Calculated properties

CsCl-type MgRh (r²SCAN geometry) was studied in HSE06 + Boltzmann transport with a constant relaxation time (remark: the same calculation in r2SCAN missed its lab check on Hall coefficients for a constant mean free path), where its ordinary R<sub>H</sub> (295 K, B → 0) equals 0.535 ×10⁻¹⁰ m³/C.

Ag5Pb2O6 in P-31m (r2SCAN structure) was studied in LAK + Boltzmann transport with a constant relaxation time (remark: the same calculation in r2SCAN missed its lab check on Hall coefficients for a constant mean free path), where its ordinary low-field Hall coefficient R<sub>H</sub> for B ∥ a at 295 K (negative for electrons) equals -7.28 ×10⁻¹⁰ m³/C, its low-field ordinary Hall coefficient R<sub>H</sub> at 295 K for B ∥ c equals -12.7 ×10⁻¹⁰ m³/C and its ordinary Hall coefficient R<sub>0</sub> in the weak-field limit at 295 K, averaged over directions (negative for electron-like carriers) equals -9.09 ×10⁻¹⁰ m³/C.

Within LAK + Boltzmann transport with a constant relaxation time, BaNiO3-type BaS<sub>3</sub>Ti (r²SCAN geometry) (remark: the same calculation in r2SCAN missed its lab check on Hall coefficients for a constant mean free path; its Fermi surface is small, so slight doping could change this greatly; it has a gap, or nearly one, in some functional, so may be no metal; a component's sign depends on the scattering that is assumed; may not be converged) is found to have an ordinary low-field Hall coefficient R<sub>H</sub> for B ∥ a at 295 K (negative for electrons) of -1320 ×10⁻¹⁰ m³/C, a low-field ordinary Hall coefficient R<sub>H</sub> at 295 K for B ∥ c of -1080 ×10⁻¹⁰ m³/C and an ordinary Hall coefficient R<sub>0</sub> in the weak-field limit at 295 K, averaged over directions (negative for electron-like carriers) of -1240 ×10⁻¹⁰ m³/C.

Within PBEsol + Boltzmann transport with a constant relaxation time, thiospinel CuIr2S4 in Fd-3m (r2SCAN structure) (remark: the same calculation in r2SCAN missed its lab check on Hall coefficients for a constant mean free path; the mean Hall coefficient's sign depends on the scattering that is assumed) is found to have an ordinary R<sub>H</sub> (295 K, B → 0) of -0.224 ×10⁻¹⁰ m³/C.

Within r2SCAN + Boltzmann transport with a constant mean free path, theta-NTa in #187 (r²SCAN geometry) (remark: this method missed its lab check; its Fermi surface is small, so slight doping could change this greatly) is found to have an ordinary low-field Hall coefficient R<sub>H</sub> for B ∥ a at 295 K (negative for electrons) of 130 ×10⁻¹⁰ m³/C, a low-field ordinary Hall coefficient R<sub>H</sub> at 295 K for B ∥ c of 110 ×10⁻¹⁰ m³/C and an ordinary Hall coefficient R<sub>0</sub> in the weak-field limit at 295 K, averaged over directions (negative for electron-like carriers) of 123 ×10⁻¹⁰ m³/C.

Within r2SCAN + Boltzmann transport with a constant mean free path, HgTaS2 in R-3m (r2SCAN structure) (remark: this method missed its lab check; without dispersion, so weakly bound layers or chains may lie too far apart; the lattice has imaginary phonons at 295 K in one or more functionals; so anisotropic that a polycrystal's value can lie far from the mean) is found to have an ordinary low-field Hall coefficient R<sub>H</sub> for B ∥ a at 295 K (negative for electrons) of -2.23 ×10⁻¹⁰ m³/C, a low-field ordinary Hall coefficient R<sub>H</sub> at 295 K for B ∥ c of -3.65 ×10⁻¹⁰ m³/C and an ordinary Hall coefficient R<sub>0</sub> in the weak-field limit at 295 K, averaged over directions (negative for electron-like carriers) of -2.70 ×10⁻¹⁰ m³/C.

TaRhTe4 in Pmn21 (r2SCAN structure, axes a < b < c) was studied in r2SCAN + Boltzmann transport with a constant mean free path (remark: this method missed its lab check; without dispersion, so weakly bound layers or chains may lie too far apart; its Fermi surface is small, so slight doping could change this greatly; the bands' parts of the mean Hall coefficient nearly cancel, so unequal scattering could change even its sign; so anisotropic that a polycrystal's value can lie far from the mean), where its ordinary low-field Hall coefficient R<sub>H</sub> for B ∥ a at 295 K (negative for electrons) equals 261 ×10⁻¹⁰ m³/C, its initial slope dρ_H/dB of the ordinary Hall resistivity for B ∥ b at 295 K (negative if electron-like) equals 135 ×10⁻¹⁰ m³/C, its low-field ordinary Hall coefficient R<sub>H</sub> at 295 K for B ∥ c equals -110 ×10⁻¹⁰ m³/C and its ordinary Hall coefficient R<sub>0</sub> in the weak-field limit at 295 K, averaged over directions (negative for electron-like carriers) equals 95.4 ×10⁻¹⁰ m³/C.

CGeV<sub>2</sub> MAX phase (r²SCAN geometry) was studied in LAK + Boltzmann transport with a constant relaxation time (remark: the same calculation in r2SCAN missed its lab check on Hall coefficients for a constant mean free path; the mean Hall coefficient's sign depends on the scattering that is assumed), where its ordinary low-field Hall coefficient R<sub>H</sub> for B ∥ a at 295 K (negative for electrons) equals -0.520 ×10⁻¹⁰ m³/C, its low-field ordinary Hall coefficient R<sub>H</sub> at 295 K for B ∥ c equals -0.455 ×10⁻¹⁰ m³/C and its ordinary Hall coefficient R<sub>0</sub> in the weak-field limit at 295 K, averaged over directions (negative for electron-like carriers) equals -0.498 ×10⁻¹⁰ m³/C.

GeNiY in #62 (crystal structure from r2SCAN, cell edges b, a, c in order of increasing length) was studied in r2SCAN with spin–orbit coupling + Boltzmann transport with a constant mean free path (remark: the same calculation in r2SCAN missed its lab check), where its ordinary low-field Hall coefficient R<sub>H</sub> for B ∥ a at 295 K (negative for electrons) equals 4.41 ×10⁻¹⁰ m³/C, its initial slope dρ_H/dB of the ordinary Hall resistivity for B ∥ b at 295 K (negative if electron-like) equals 0.012 ×10⁻¹⁰ m³/C, its low-field ordinary Hall coefficient R<sub>H</sub> at 295 K for B ∥ c equals 2.98 ×10⁻¹⁰ m³/C and its ordinary Hall coefficient R<sub>0</sub> in the weak-field limit at 295 K, averaged over directions (negative for electron-like carriers) equals 2.47 ×10⁻¹⁰ m³/C.

filled skutterudite BaOs<sub>4</sub>Sb<sub>12</sub> (r²SCAN geometry) was studied in HSE06 + Boltzmann transport with a constant mean free path (remark: the same calculation in r2SCAN missed its lab check), where its ordinary R<sub>H</sub> (295 K, B → 0) equals 7.24 ×10⁻¹⁰ m³/C.

MoSi2-type Hf2Cu in I4/mmm (r2SCAN structure) was studied in PBEsol + Boltzmann transport with a constant relaxation time (remark: the same calculation in r2SCAN missed its lab check on Hall coefficients for a constant mean free path; a component's sign depends on the scattering that is assumed), where its ordinary low-field Hall coefficient R<sub>H</sub> for B ∥ a at 295 K (negative for electrons) equals 0.402 ×10⁻¹⁰ m³/C, its low-field ordinary Hall coefficient R<sub>H</sub> at 295 K for B ∥ c equals -0.182 ×10⁻¹⁰ m³/C and its ordinary Hall coefficient R<sub>0</sub> in the weak-field limit at 295 K, averaged over directions (negative for electron-like carriers) equals 0.207 ×10⁻¹⁰ m³/C.

Within HSE06 + Boltzmann transport with a constant relaxation time, L12 Pt3Zn in Pm-3m (r2SCAN structure) (remark: the same calculation in r2SCAN missed its lab check on Hall coefficients for a constant mean free path) is found to have an ordinary R<sub>H</sub> (295 K, B → 0) of 0.682 ×10⁻¹⁰ m³/C.

Within PBEsol + Boltzmann transport with a constant relaxation time, cuprostibite (Cu<sub>2</sub>Sb) (r²SCAN geometry) (remark: the same calculation in r2SCAN missed its lab check on Hall coefficients for a constant mean free path) is found to have an ordinary low-field Hall coefficient R<sub>H</sub> for B ∥ a at 295 K (negative for electrons) of 1.17 ×10⁻¹⁰ m³/C, a low-field ordinary Hall coefficient R<sub>H</sub> at 295 K for B ∥ c of 1.42 ×10⁻¹⁰ m³/C and an ordinary Hall coefficient R<sub>0</sub> in the weak-field limit at 295 K, averaged over directions (negative for electron-like carriers) of 1.26 ×10⁻¹⁰ m³/C.

L10 AgSbTe<sub>2</sub> (r²SCAN geometry) was studied in r2SCAN with spin–orbit coupling + Boltzmann transport with a constant relaxation time (remark: the same calculation in r2SCAN missed its lab check on Hall coefficients for a constant mean free path; without dispersion, so weakly bound layers or chains may lie too far apart; the lattice has imaginary phonons at 295 K in one or more functionals; the mean Hall coefficient's sign depends on the scattering that is assumed; may not be converged), where its ordinary low-field Hall coefficient R<sub>H</sub> for B ∥ a at 295 K (negative for electrons) equals -1.31 ×10⁻¹⁰ m³/C, its low-field ordinary Hall coefficient R<sub>H</sub> at 295 K for B ∥ c equals -1.33 ×10⁻¹⁰ m³/C and its ordinary Hall coefficient R<sub>0</sub> in the weak-field limit at 295 K, averaged over directions (negative for electron-like carriers) equals -1.32 ×10⁻¹⁰ m³/C.

Heusler AlNi<sub>2</sub>Ta (r²SCAN geometry) was studied in r2SCAN with spin–orbit coupling + Boltzmann transport with a constant mean free path (remark: the same calculation in r2SCAN missed its lab check; the lattice has imaginary phonons at 295 K in one or more functionals), where its ordinary R<sub>H</sub> (295 K, B → 0) equals 2.79 ×10⁻¹⁰ m³/C.

Within HSE06 + Boltzmann transport with a constant relaxation time, CaGe<sub>2</sub>Ni<sub>2</sub> in #139 (r²SCAN geometry) (remark: the same calculation in r2SCAN missed its lab check on Hall coefficients for a constant mean free path) is found to have an ordinary low-field Hall coefficient R<sub>H</sub> for B ∥ a at 295 K (negative for electrons) of 1.22 ×10⁻¹⁰ m³/C, a low-field ordinary Hall coefficient R<sub>H</sub> at 295 K for B ∥ c of 0.588 ×10⁻¹⁰ m³/C and an ordinary Hall coefficient R<sub>0</sub> in the weak-field limit at 295 K, averaged over directions (negative for electron-like carriers) of 1.01 ×10⁻¹⁰ m³/C.